{"formula": "low quartz (SiO2)", "case": "P_Si–H_i center, charge -1, spin 1/2, about C1 symmetry, nucleus: O with 1 Si at 1.59 Å and 1 P at 1.73 Å, 1.73 Å from the atom with the most spin", "xc": "HSE06", "remark": "this charge is never the stable one", "¹⁷O A-tensor eigenvalue of smallest magnitude [MHz]": -20.4, "¹⁷O principal hyperfine coupling constant (middle by magnitude) [MHz]": -20.6, "largest-magnitude principal value of the ¹⁷O hyperfine tensor [MHz]": -64.9, "core contribution to the ¹⁷O Fermi contact term [MHz]": 11.5}
{"formula": "m-HfO2", "case": "Mo_i center, charge +1, spin 1/2, about C1 symmetry, nucleus: O with 3 Hf at 2.03 to 2.12 Å, 2.93 Å from the atom with the most spin", "xc": "HSE06", "¹⁷O A-tensor eigenvalue of smallest magnitude [MHz]": -14.1, "¹⁷O principal hyperfine coupling constant (middle by magnitude) [MHz]": -14.2, "largest-magnitude principal value of the ¹⁷O hyperfine tensor [MHz]": -24.9, "core contribution to the ¹⁷O Fermi contact term [MHz]": 2.56}